Crystal; Space group; System; Method; Remark; Result
amorphous In-Ga-Zn oxide (In:Ga:Zn = 2:1:2); -; "O atom (bonded to 2 In and 1 Zn; 1.71 Å from the defect) at interstitial H (charge -1; as a hydroxyl; nearest metals Zn at 2.5 Å, In at 2.7 Å, In at 2.8 Å, In at 3.0 Å and Zn at 3.1 Å)"; DFT-r2SCAN; "not checked against measurements; a learned potential made the glass; metals trap two of the electrons, and in HSE06 such forms are almost never as stable as charge +1; includes a lasting rearrangement of the glass; without the cell's charged background, about 0.2 eV higher per unit of positive charge; with the core hole its sign may differ"; "O 1s XPS binding energy shift (initial-state approximation) referenced to the mean of all O sites in the defect-free film -0.03 eV; ΔE_B(O 1s, initial state) with respect to the same site in the defect-free cell 0.31 eV"
Ti2AlN; P63/mmc; Cl trapped at a vacancy of Al, Cl next to 3 Ti, including the vacancy's formation, Cl taken from Cl2 gas, removed Al referred to the pure element; PBEsol on rescaled r2SCAN geometries; not checked against measurements; "heat of solution without zero-point correction 1.24 eV; dissolution energy with r2SCAN zero-point correction 1.27 eV"
zircon-type hafnium orthosilicate; -; N_O–La_Hf, charge 0, Cs symmetry; PBEsol at r2SCAN's lattice; -; length of the defect's N-Si bond 1.748 Å
theta-aluminium oxide; C2/m, monoclinic; V_O–Ga_Al, charge -1, spin 1/2, on the Al site with 4 O at a mean 1.77 Å and the O site with 3 Al at a mean 1.79 Å, about C1 symmetry, nucleus: O with 2 Al at 1.80 to 1.84 Å and 1 Ga at 1.91 Å, 4.36 Å from the atom with the most spin; DFT-HSE06; -; "oxygen-17 hyperfine interaction tensor eigenvalue closest to zero -56.4 MHz; ¹⁷O principal hyperfine coupling constant (middle by magnitude) -57.0 MHz; ¹⁷O principal hyperfine coupling constant (largest in magnitude) -75.4 MHz; core-polarization contribution to the ¹⁷O isotropic hyperfine coupling constant 3.92 MHz"
a-InGaO (In:Ga = 1:1); -; "Ga atom (bonded to 4 O; 3.90 Å from the defect) at an O vacancy (charge +2; the missing O was bonded to 3 In and 1 Ga; nearest metals In at 2.0 Å, In at 2.1 Å, Ga at 2.3 Å, In at 2.5 Å and Ga at 3.3 Å)"; HSE06 on r2SCAN geometries; "such values missed their lab check; a learned potential made the glass"; C_Q(⁷¹Ga) 23.6 MHz
a Si vacancy near the interface of HfO2/SiO2 on Si(110); -; 6.5 Å into the Si from interface 4, the lower (110) face of Si against SiO2, at a site bonded to 4 Si; DFT-HSE06; "one site in one model; a nearby site is lower; a lower state of another sort isn't counted; this method missed its lab check"; "defect level (0/-1) above E_V of silicon 0.70 eV; separation of the Si conduction-band bottom from the 0/-1 charge-state transition level, E_CBM − ε 0.42 eV; (0/-1) charge transition level above the a-HfO2 VBM 3.27 eV; E_CBM(a-HfO2) − ε(0/-1) 2.28 eV; (0/-1) charge transition level above the a-SiO2 VBM 4.28 eV; E_CBM(a-SiO2) − ε(0/-1) 3.19 eV"
clean Si(100)-p(2×2) with buckled dimers; -; one impact of a neutral 25 eV F atom, incident along the normal, aimed at a point 0.1 Å from the highest Si atom, on a line that passes 0.10 Å from Si at the top and 1.82 Å from Si 1.4 Å below the top, slab at 0 K; r2SCAN molecular dynamics; "not checked against measurements; the pseudopotentials make the closest collision's repulsion too low; the slab is thin for this impact; an atom too slow to escape was removed all the same; not converged with the k-mesh; one trajectory, not a mean"; "number of lost slab bonds between the atoms that remain, after relaxing 6; post-relaxation number of new bonds between the remaining slab atoms 13"
acac* + N2H4* → Hacac* + NH2NH* on Rh(100); -; Hacac: acetylacetone (enol), acac: acetylacetonate; harmonic transition-state theory on RPBE//rev-vdW-DF2; -; log10 of the backward rate constant in site⁻¹ s⁻¹ at 300 °C and unit coverages 6.6
wurtzite aluminium nitride; -; Ti_Al, charge 0, spin 1/2, about Cs symmetry, nucleus: N with 3 Al at 1.86 to 1.88 Å and 1 Ti at 2.00 Å, 2.0 Å from the atom with the most spin, mean of 2 alike; DFT-HSE06; -; "isotropic ¹⁴N hfcc -2.47 MHz; ¹⁴N anisotropic hyperfine constant b (A∥ = a + 2b) 1.06 MHz; ¹⁴N nuclear quadrupole coupling constant -0.60 MHz; η 0.80; site spin magnetisation (Voronoi-cell integration) 0.020 electrons; s-orbital spin population in the atom's PAW sphere -0.001 electrons"
the reaction SiH3SiH2SiH2* → SiH2SiH2* + SiH3* on Ni/Si-terminated NiSi(010) (axes b < a < c); -; -; rev-vdW-DF2; "this method missed its lab check; an adsorbate has partly split"; activation energy from the adsorbed reactant 0.51 eV
amorphous mixed oxide of indium, gallium and zinc in the atomic proportions 1:3:6; -; "O atom (neighbours Ga at 1.82 Å (which has 4 O), Ga at 1.85 Å (4 O), Zn at 2.16 Å (3 O); 2.55 Å from the defect) at an O vacancy holding one H (charge -1; as H on metal; the missing O was bonded to 4 Zn; nearest metals Zn at 1.6 Å, Zn at 1.8 Å, Zn at 1.8 Å, Zn at 2.3 Å and Zn at 3.1 Å)"; LAK on r2SCAN geometries; "such values missed their lab check; a learned potential made the glass; metals trap two of the electrons, and in HSE06 such forms are almost never as stable as charge +1"; "nuclear quadrupole coupling constant C_Q of ¹⁷O 4.77 MHz; quadrupole asymmetry parameter η 0.32"
the gas-phase dissociation TaCl4(NMe2)⁺ → TaCl4 + NMe2⁺ (rearranged); -; -; ωB97M-V//ωB97X-D3(BJ); not checked against measurements; energy of dissociation at 0 K 0.35 eV